{"compound": "Ru1 Si2 Zr6", "space_group": "P-62m", "method": "DFT-HSE06", "formation energy from the elements [eV atom⁻¹]": -0.63}
{"compound": "Mo1 Nb2 Se6", "space_group": "C2/m", "method": "HSE06+D3(BJ)", "mean atomic volume [Å³ per atom]": 20.2}
{"compound": "Au1 H3 Rb4", "space_group": "Fmmm", "method": "r²SCAN50", "remark": "doubtful: the cells may differ in a second way, such as a distortion that only some of them made, so their differences needn't come from the stated change", "calculated band-gap energy [eV]": 4.38}
{"compound": "In1 Sb1", "space_group": "Cmcm", "system": "+1% equibiaxial strain in (100)", "method": "DFT-r2SCAN", "d_max from In to its first coordination shell [angstrom]": 4.004, "strain perpendicular to the (100) plane [%]": -0.475}
{"compound": "CCl3F3Ge", "space_group": "C2/m", "system": "on the lattice of CCl3F3Si", "method": "rVV10", "calculated minimum direct band gap [eV]": 4.093}
{"compound": "Ge4 Hf1 Ru4 Zr2", "space_group": "Immm", "method": "DFT-HSE06", "mean atomic volume [Å³ per atom]": 16.3}
{"compound": "Ag10 Al1 Au2 In3", "space_group": "Pmmm", "method": "DFT-PBEsol", "calculated band-gap energy [eV]": 0.00}
{"compound": "cubic perovskite TlNiF3", "method": "DFT-PBEsol", "remark": "not the ground state", "formation energy from the elements [eV atom⁻¹]": -1.64}
{"compound": "Al2 Ti2 W1", "space_group": "C2/m", "system": "-2.4% equibiaxial strain in (001)", "method": "DFT-PBEsol", "density of states N(E) averaged over approximately E_F ± 0.2 eV [states/eV per atom]": 0.627, "E_strained − E_unstrained [meV atom⁻¹]": 17.80, "average in-plane normal stress (+ tensile, − compressive) [GPa]": -7.942}
{"compound": "VCoGe", "space_group": "Pnma", "method": "DFT-PBEsol", "mean atomic volume [Å³ per atom]": 12.4}
{"compound": "Si3Ge2Sn", "space_group": "I-4m2", "method": "OFR2", "formation energy from the elements [eV atom⁻¹]": 0.06}
{"compound": "fcc Xe", "method": "DFT (LDA)", "CBM effective mass [m0]": 0.33}
{"compound": "Cu4 Ni1 Pt5", "space_group": "P4/mmm", "method": "EAM (force field)", "Hill-averaged shear modulus G_H [GPa]": 53.41, "modulus of elasticity (Hill average) [GPa]": 147.0, "elastic stiffness coefficient c11 [GPa]": 286.2, "elastic stiffness coefficient c12 [GPa]": 138.5, "elastic stiffness coefficient c13 [GPa]": 179.6, "elastic stiffness coefficient c33 [GPa]": 220.0}
{"compound": "B3 Ru2", "space_group": "P63/mmc", "system": "+2% equibiaxial strain in (11-20)", "method": "OFR2", "density of states N(E) averaged over approximately E_F ± 0.2 eV [states/eV per atom]": 0.220, "E_strained − E_unstrained [meV atom⁻¹]": 15.24, "average in-plane normal stress (+ tensile, − compressive) [GPa]": 12.93}
{"compound": "Fe1 Ir1 Ni6", "space_group": "P4/mmm", "method": "DFT (LDA)", "longitudinal sound speed in the polycrystalline material [km s⁻¹]": 5.868, "aggregate shear-wave velocity V_S [km s⁻¹]": 3.017, "elastic Debye temperature θ_D [K]": 456.6}
{"compound": "As1 Ni1 V1", "space_group": "Pnma", "method": "DFT-r2SCAN", "formation energy from the elements [eV atom⁻¹]": -0.45}
{"compound": "Pd2 Ti1 Zr1", "space_group": "P4/mmm", "system": "biaxially strained by -1.5% in the (001) plane, cell otherwise fixed", "method": "DFT-r2SCAN", "density of states N(E) averaged over approximately E_F ± 0.2 eV [states/eV per atom]": 0.829, "⟨v_F⟩ [10⁵ m/s]": 4.080, "E_strained − E_unstrained [meV atom⁻¹]": 7.825, "average in-plane normal stress (+ tensile, − compressive) [GPa]": -5.091}
{"compound": "Hf2 Se7 Te1 Zr2", "space_group": "Cm", "system": "at p = 1.5 GPa", "method": "vdW-DF-cx", "density of states N(E) averaged over approximately E_F ± 0.4 eV [states/eV per atom]": 0.168}
{"compound": "Hf2SnV2Se10", "space_group": "P-3m1", "method": "DFT-PBEsol", "density of states N(E) averaged over approximately E_F ± 0.4 eV [states/eV per atom]": 0.411, "degree of spin polarisation around E_F [%]": 68.28, "maximum site-projected spin moment [μ_B]": 1.637}
{"compound": "PbCdSn2Se4", "space_group": "Cmme", "method": "DFT-r2SCAN", "remark": "doubtful: it includes the strain energy of another functional's geometry", "E − E(I4/mmm ordering) [meV atom⁻¹]": 8.137}
{"compound": "TaIr2", "space_group": "Fd-3m", "method": "DFT-r2SCAN", "VRH Poisson's ratio": 0.313, "longitudinal sound speed in the polycrystalline material [km s⁻¹]": 5.035, "aggregate shear-wave velocity V_S [km s⁻¹]": 2.626, "elastic Debye temperature θ_D [K]": 348.3}
{"compound": "Co1 Sb2 W1", "space_group": "P63/mmc", "method": "DFT-r2SCAN", "mean atomic volume [Å³ per atom]": 18.3}
{"compound": "Ga3 In3 P1 Sb5", "space_group": "Pm", "system": "+2.4% uniaxial deformation along [001]", "method": "DFT-PBEsol", "mean atomic volume [Å³ per atom]": 30.4}
{"compound": "C16H15", "space_group": "P-1", "system": "at p = 2 GPa", "method": "optB88-vdW", "calculated minimum direct band gap [eV]": 1.282}